Q: What does r²SCAN give for a Ga atom (bonded to 4 O; 2.34 Å from the defect) at interstitial H (charge +1; as a hydroxyl; nearest metals Ga at 2.3 Å, Zn at 2.6 Å, Zn at 2.6 Å, Ga at 3.1 Å and Zn at 3.1 Å) in amorphous ternary oxide containing gallium and zinc in a mole ratio of 2 to 1 (remark: such values missed their lab check; a learned potential made the glass)?
A: The ⁷¹Ga QCC (C_Q) is -16.1 MHz and the η (EFG) is 0.07.

Task: estimate the r2SCAN+rVV10 result for N-doped antipolar Pbca HfO$_{2}$ (3.12% of anion sites) with charge-compensating vacancies on 1.56% of the O sites (in-plane lattice fixed to that of the (111)-oriented polar phase under 0% biaxial strain, own lowest-energy orientation, Hf$_{32}$O$_{61}$N$_{2}$ supercell) (remark: not checked against measurements).
Answer: shortest lattice parameter of the pseudocubic cell 5.000 Å, intermediate-length cell edge in the pseudocubic setting 5.074 Å and length of the longest pseudocubic cell edge 5.219 Å

Q: What does PBEsol on rescaled r2SCAN geometries give for interstitial hydrogen in TaTiN$_{2}$ (space group I4$_{1}$/amd, No. 141) (H$_{2}$ partial pressure of 1 bar, provided no compound precipitates) (remark: not checked against measurements; the real crystal is probably full of vacancies, unlike this ideal one)?
A: The log10 of the equilibrium concentration of dissolved H in atoms per host atom at 100 °C is -36.4, the log10 of the equilibrium concentration of dissolved H in atoms per host atom at 400 °C is -21.8 and the log10 of the equilibrium concentration of dissolved H in atoms per host atom at 800 °C is -15.1.

Task: estimate the r2SCAN+rVV10 result for the ligand transfer O* + BBr3 → O-BBr2* + Br*, which hands Br to a top Si atom (originally bonded to 4 O) on amorphous SiO$_{2}$ with 1.4 free OH groups per square nanometre (in-plane supercell area: 1.45 nm2) (remark: not checked against measurements; one patch of a glass that a learned potential made; the site is in a strained three-membered ring; the surface is metastable, as it has a lower form).
Answer: forward activation barrier starting from the adsorbed reactant 0.29 eV, ΔE$_{TS}$ (relative to the separated reactants) -0.23 eV, transition-state energy relative to the final state, E$_{TS}$ − E$_{FS}$ 1.75 eV and effective barrier, defined as the largest rise from any state to a later state 0.29 eV